Simulation summary

According to DFT (LDA), Sn_{Sb} in Ba2NiSbO6 (Fm-3m) (1 in every 4 substituted) (remark: doubtful: it includes the strain energy of another functional's geometry) has a substitution energy of 0.45 eV. According to PET-OMAD-S (machine-learned potential), TaRu5Si4 (P4/mmm) has a shear modulus (Hill average) of 87.95 GPa, a Young's modulus (Hill average) of 236.0 GPa, an elastic constant C11 of 407.5 GPa, an elastic constant C12 of 128.7 GPa, an elastic constant C13 of 208.3 GPa and an elastic constant C33 of 325.9 GPa. According to r²SCAN+rVV10, the Ti3Ir2NiIn2Al (010) surface (Amm2) (19.0 Å slab) has a density of states within about 0.2 eV of the Fermi level of 0.557 states/eV per atom. At the DFT-PBEsol level, neutral v_{Ni} (site 1 of 2) in BiInNi2O6 (R3) (40-atom supercell, elemental reference states) (remark: doubtful: the cells may be in different spin or electronic states, so their differences needn't come from the stated change) shows a defect formation energy of 1.75 eV. According to WC, Na substituting for Mo in La2MoO6 (I41/acd) (1 in 4) (remark: doubtful: it includes the strain energy of another functional's geometry) has a substitution energy of 10.83 eV. According to HISS, neutral v_{Zr} (site 2 of 3) in ordered Zr0.875Ti0.125N (P4/mmm) (32-atom supercell) has a density of states within about 0.4 eV of the Fermi level of 0.266 states/eV per atom. At the DFT-r2SCAN level, neutral P_{Pt} (site 3 of 3) in Pt8In2P (P4/mmm) (33-atom supercell) shows a density of states within about 0.4 eV of the Fermi level of 0.331 states/eV per atom. According to DFT-r2SCAN, La6In2Al (P-62m) has a volume of 33.4 Å³/atom. At the DFT-HSE06 level, MgCd2ZnTe4 (C2) shows a computed widest gap near the Fermi level of 2.104 eV and a computed gap between filled and empty levels of 2.104 eV. At the r²SCAN+D3(BJ) level, neutral v_{S} (site 4 of 6) in Hf3Zr2S6Te4 (P1) (30-atom supercell) shows a mean outward shift of the defect site's first shell of neighbours of 0.339 Å and a largest shift of a host atom of 0.374 Å. According to DFT-HSE06, the plutonium oxybromide (100) surface (P4/nmm) (8.1 Å slab) (remark: doubtful) has an electron affinity of 2.13 eV. According to DFT-HSE06, CsKIn2O2 (P1) has a lattice constant a of 13.93 Å, a lattice constant b of 3.576 Å, a lattice constant c of 6.543 Å, a density of 4.576 g/cm³, a mean distance to the nearest neighbour of 2.439 Å and a mean distance from K to its 3 nearest neighbours of 2.937 Å.